Calculated properties

Q: What does r2SCAN+U give for PuCaF₆ (space group R3̄m)?
A: The principal EFG component Vzz at the Ca site is -0.24 ×10²¹ V/m², the EFG asymmetry parameter η at the Ca site is 0.00, the magnitude of the Ca quadrupole coupling constant is 0.241 MHz, the max. NQR freq. (Ca) is 0.052 MHz, the principal EFG component Vzz at the F site is 4.90 ×10²¹ V/m² and the EFG asymmetry parameter η at the F site is 0.07.

Q: What does r²SCAN give for WTa₅ (space group Cmmm)?
A: The principal EFG component Vzz at the W site is -1.97 ×10²¹ V/m² and the EFG asymmetry parameter η at the W site is 0.77.

Task: estimate the r²SCAN result for Ni4Al3Si (space group P4/mmm).
Answer: principal EFG component Vzz at the Si site -0.82 ×10²¹ V/m² and EFG asymmetry parameter η at the Si site 0.00

Task: estimate the r2SCAN+U result for CsFeVF6 (space group Imma).
Answer: principal EFG component Vzz at the V site -8.43 ×10²¹ V/m², EFG asymmetry parameter η at the V site 0.11, magnitude of the V quadrupole coupling constant 10.6 MHz and max. NQR freq. (V) 2.27 MHz

Q: What does r2SCAN+U give for TiCr₂La₂RaO₉ (space group Cmmm)?
A: The principal EFG component Vzz at the Cr site is 0.85 ×10²¹ V/m², the EFG asymmetry parameter η at the Cr site is 0.44, the magnitude of the Cr quadrupole coupling constant is 3.08 MHz, the max. NQR freq. (Cr) is 1.59 MHz, the principal EFG component Vzz at the Ti site is -1.58 ×10²¹ V/m² and the EFG asymmetry parameter η at the Ti site is 0.65.

Task: estimate the r²SCAN result for K₃TlSe₂O₈ (space group P3̄m1).
Answer: principal EFG component Vzz at the Tl site -5.76 ×10²¹ V/m², EFG asymmetry parameter η at the Tl site 0.00, principal EFG component Vzz at the Se site -1.95 ×10²¹ V/m² and EFG asymmetry parameter η at the Se site 0.00

Task: estimate the r²SCAN result for Sc₄BiN₂S (space group P6̄m2).
Answer: principal EFG component Vzz at the Bi site -68.3 ×10²¹ V/m², EFG asymmetry parameter η at the Bi site 0.00, magnitude of the Bi quadrupole coupling constant 697 MHz, max. NQR freq. (Bi) 116 MHz, principal EFG component Vzz at the N site 0.09 ×10²¹ V/m² and EFG asymmetry parameter η at the N site 0.00

Q: What does r²SCAN give for Sn₄NiSr (space group Cmcm)?
A: The principal EFG component Vzz at the Sr site is -1.76 ×10²¹ V/m², the EFG asymmetry parameter η at the Sr site is 0.62, the magnitude of the Sr quadrupole coupling constant is 13.0 MHz, the max. NQR freq. (Sr) is 2.10 MHz, the principal EFG component Vzz at the Ni site is -0.80 ×10²¹ V/m² and the EFG asymmetry parameter η at the Ni site is 0.33.

Task: estimate the r2SCAN+rVV10 result for CsTe₄ (space group P2₁/c).
Answer: principal EFG component Vzz at the Cs site 2.05 ×10²¹ V/m², EFG asymmetry parameter η at the Cs site 0.63, magnitude of the Cs quadrupole coupling constant 0.170 MHz and max. NQR freq. (Cs) 0.035 MHz

Q: What does r2SCAN+rVV10 give for SnSO4 (space group P-1)?
A: The principal EFG component Vzz at the Sn site is -16.4 ×10²¹ V/m², the EFG asymmetry parameter η at the Sn site is 0.15, the principal EFG component Vzz at the S site is -1.51 ×10²¹ V/m², the EFG asymmetry parameter η at the S site is 0.62, the magnitude of the S quadrupole coupling constant is 2.53 MHz and the max. NQR freq. (S) is 1.35 MHz.

Q: What does r²SCAN give for SrCaAg (space group I4mm)?
A: The principal EFG component Vzz at the Sr site is -1.55 ×10²¹ V/m², the EFG asymmetry parameter η at the Sr site is 0.00, the magnitude of the Sr quadrupole coupling constant is 11.4 MHz, the max. NQR freq. (Sr) is 1.90 MHz, the principal EFG component Vzz at the Ca site is 0.65 ×10²¹ V/m² and the EFG asymmetry parameter η at the Ca site is 0.00.

Task: estimate the r²SCAN result for Ag3Au6Al (space group P21/m).
Answer: principal EFG component Vzz at the Al site -1.07 ×10²¹ V/m², EFG asymmetry parameter η at the Al site 0.59, magnitude of the Al quadrupole coupling constant 3.80 MHz and max. NQR freq. (Al) 1.08 MHz

Task: estimate the r2SCAN+rVV10 result for CaRb₂I₂Br₂ (space group I4/mmm).
Answer: principal EFG component Vzz at the Rb site -0.64 ×10²¹ V/m², EFG asymmetry parameter η at the Rb site 0.00, magnitude of the Rb quadrupole coupling constant 2.07 MHz, max. NQR freq. (Rb) 1.04 MHz, principal EFG component Vzz at the Ca site 0.60 ×10²¹ V/m² and EFG asymmetry parameter η at the Ca site 0.00

Task: estimate the r²SCAN result for W₂CsO₂F₉ (space group P2/c).
Answer: principal EFG component Vzz at the O site -4.78 ×10²¹ V/m², EFG asymmetry parameter η at the O site 0.06, magnitude of the O quadrupole coupling constant 2.96 MHz and max. NQR freq. (O) 0.887 MHz

Q: What does r²SCAN give for Ga₂InPd₂Sc (space group P3̄m1)?
A: The principal EFG component Vzz at the Sc site is -0.65 ×10²¹ V/m², the EFG asymmetry parameter η at the Sc site is 0.00, the magnitude of the Sc quadrupole coupling constant is 3.48 MHz, the max. NQR freq. (Sc) is 0.746 MHz, the principal EFG component Vzz at the Pd site is 6.24 ×10²¹ V/m² and the EFG asymmetry parameter η at the Pd site is 0.00.

Task: estimate the r2SCAN+rVV10 result for Na2GeO2(OH)2·5H2O (space group P21).
Answer: principal EFG component Vzz at the Ge site -7.40 ×10²¹ V/m², EFG asymmetry parameter η at the Ge site 0.41, magnitude of the Ge quadrupole coupling constant 35.1 MHz and max. NQR freq. (Ge) 5.76 MHz